First-principles data

elpasolite Cs2NaBiCl6 by r2SCAN → formation energy -1.88 eV per atom
CoTiAs2O6 [P42/n] by r²SCAN+U → magnetic moment 0.00 μB per atom
cubic Mg3BePo4 [P-43m] by HSEsol → magnetic moment 0.00 μB per atom
tetragonal LaMnSiN [P4/nmm] by r2SCAN → volume 16.2 Å³ per atom
trigonal Mg4CdS5 [P3m1] by HSEsol → magnetic moment 0.00 μB per atom
tetragonal Ti2CuAl5 [P4/mmm] by r2SCAN → magnetic moment 0.00 μB per atom
tetragonal NaAlS2 [I-42d] by r²SCAN+rVV10 → bulk modulus 40 GPa
Ra2Ba3Br10 [Immm] by HSE06 → calculated band gap 5.65 eV